First-principles data

[DFT (PBEsol)] Pd4HgIn3 (P4/mmm): magnetic moment per atom = 0.00 μ_B/atom
[hybrid DFT (HSE06)] KSeO2F (P2_1/m): magnetic moment per atom = 0.00 μ_B/atom
[DFT (r2SCAN)] CsLaHg2Zn2 (P-3m1): magnetic moment per atom = 0.00 μ_B/atom
[DFT (r2SCAN)] Cs2Cd(SeO3)2 (R-3m): magnetic moment per atom = 0.00 μ_B/atom
[DFT (r2SCAN)] NbMoSi4 (P4/mmm): magnetic moment per atom = 0.00 μ_B/atom
[DFT (PBEsol)] NaBO2 (R-3c): magnetic moment per atom = 0.00 μ_B/atom
[r²SCAN+rVV10] CsHgI2Br (Pmm2): magnetic moment per atom = 0.00 μ_B/atom
[r²SCAN+rVV10] La4H9 (I4/mmm): magnetic moment per atom = 0.00 μ_B/atom
[DFT (r2SCAN)] cubic Laves phase ThOs2: magnetic moment per atom = 0.00 μ_B/atom
[DFT (r2SCAN)] CaMg4Tl2Ge (P4/mmm): magnetic moment per atom = 0.00 μ_B/atom
[r²SCAN+rVV10] NaAu3S2 (Cccm): magnetic moment per atom = 0.00 μ_B/atom
[DFT (PBEsol)] BaPbF6 (R-3): magnetic moment per atom = 0.00 μ_B/atom